At the PBEsol level, the band of the Si-O stretch of OH bonded to Si (one mode per cell) at the reacting site after the step O-HfCl(OH)2* + H2O → O-Hf(OH)3* + HCl (earlier: HfCl4 binds at O-H and loses Cl as HCl, then H2O replaces the grafted group's Cl with OH, releasing HCl (twice)) on α-cristobalite SiO2(101) with 4.9 single silanols per nm² (1.6 nm² cell) (remark: not checked against measurements; the product may have lower forms) shows a surface-normal component of the infrared intensity per cell of 40 km/mol.

According to PBEsol on HSE06 geometries, the Mn-S pair (MnGa–SN) in hexagonal gallium mononitride (charge +1, spin 2, about Cs symmetry, nucleus: Ga with 4 N at 1.94 to 1.96 Å, 3.29 Å from the atom with the most spin, mean of 2 alike) (remark: the sign means little, as η is near 1) has an e²qQ/h for ⁶⁹Ga of 3.91 MHz.

According to PBEsol, an anatase TiO₂ supercell of 16 formula units with 1 Sc and 1 P substituting for Ti (lowest arrangement found, stress-free, space group P1) (remark: not checked against measurements) has a lowest Γ-point optical phonon frequency (48-atom cell, no LO-TO splitting) of 43 cm^-1 and a highest optic-mode wavenumber at the Brillouin-zone centre (cell of 48 atoms, LO–TO splitting omitted) of 1002 cm^-1.

According to HISS, a Zn-on-Y substitution (ZnY) in bixbyite yttrium sesquioxide (on the Y site with 6 O neighbours at a mean 2.28 Å, net spin 3 μB at charge +2 and 2 μB at charge +1, in a metastable form at charge +2) (remark: the same atoms are lower as another defect; such values missed their lab check) has a photoluminescence linewidth at 0 K for recombination of a conduction-band electron with the defect in charge state +2 of 0.58 eV.